DFT results

crystal & symmetry & system & functional & result \\
\hline
GeSi3 & P-4m2 & Al on Si's site, an ordered alloy, on the 2g site with 2 Si + 2 Ge neighbours at a mean 2.38 Å & DD-RSH-CAM & nearest-neighbour Al–Si distance, charge state 0 2.41 Å; off-center distance of the Al dopant, charge state 0 0.03 Å \\
diamond cubic Si & Fd-3m & interstitial Al & r2SCAN & nearest-neighbour Al–Si distance, charge state +2 2.46 Å \\